compound, symmetry, method, remark, net spin moment [Bohr magnetons per atom]
TaAu, No. 123, r2SCAN, -, 0.0
V3MoO6, No. 146, r²SCAN+U, -, 0.0
double perovskite Ca2FeIrO6, -, r²SCANh, the magnetic order is undecided, 0.0
Mg2Pt, No. 140, r2SCAN, -, 0.0